{"compound": "TiPdNiAl", "space_group": "F-43m", "method": "PBEsol", "ΔH_f [eV/atom]": -0.67}
{"compound": "RbNaPtC2", "space_group": "P3m1", "method": "TM", "ΔH_f [eV/atom]": 0.08}
{"compound": "ZrCuSn", "space_group": "P63/mmc", "method": "r2SCAN", "ΔH_f [eV/atom]": -0.41}
{"compound": "orthorhombic ZnGeN2", "space_group": "Pna21", "system": "-2% uniaxial strain along [100]", "method": "r2SCAN", "longest Zn bond length in the first coordination shell [Å]": 2.040, "⟨ε_⊥⟩ [%]": 0.512}
{"compound": "AuB3", "space_group": "P-6m2", "method": "r2SCAN", "density ρ [g/cc]": 10.10, "mean nearest-neighbor separation [Å]": 1.843, "unit-cell parameter a [Å]": 2.980, "unit-cell parameter c [Å]": 4.907, "average of the 8 shortest interatomic distances from the Au site [Å]": 2.419}
{"compound": "Y2ScMg", "space_group": "P4mm", "method": "PBEsol", "electronic density of states near the Fermi level (within about 0.2 eV) [states/eV per atom]": 1.464, "⟨v_F⟩ [10⁵ m/s]": 2.101, "VRH shear modulus G [GPa]": 18.64, "E_Hill [GPa]": 49.02, "c11 [GPa]": 69.46, "c12 [GPa]": 23.37}
{"compound": "SrMgAgSi2", "space_group": "I-4m2", "method": "PBEsol", "ρ_0λ within the basal plane [10⁻¹⁶ Ω m²]": 21.73, "product of resistivity and electron mean free path along the c direction [10⁻¹⁶ Ω m²]": 23.33, "Poisson's ratio ν_H in the Hill approximation": 0.210, "longitudinal sound speed in the polycrystalline material [km/s]": 5.425, "transverse elastic wave velocity in the polycrystal [km/s]": 3.285, "Debye temperature Θ_D from the average sound velocity [K]": 395.4}
{"compound": "GaGe2Sb", "space_group": "I-42d", "method": "HSE06", "remark": "doubtful", "computed E_gap [eV]": 0.26}
{"compound": "CdSc2ZrO", "space_group": "P4/mmm", "system": "keeping the MgSc2ZrO lattice", "method": "MS2", "electronic density of states near the Fermi level (within about 0.2 eV) [states/eV per atom]": 0.576}
{"compound": "Li3Ga", "space_group": "Fm-3m", "system": "(110) plane strained biaxially by -1.2%", "method": "HSEsol", "atomic volume [A^3/atom]": 15.4}
{"compound": "ordered Fe3Al0.5Ga0.5Si2", "space_group": "I4/mmm", "system": "-1.5% axial strain in the [001] direction", "method": "r2SCAN", "remark": "without LO-TO splitting", "top zone-centre optical mode [cm^-1]": 468}
{"compound": "B4P3Sb", "space_group": "Amm2", "system": "+0.75% axial strain in the [100] direction", "method": "PBEsol", "strain energy per atom [meV atom⁻¹]": 0.702, "uniaxial stress σ (positive in tension) [GPa]": 2.328}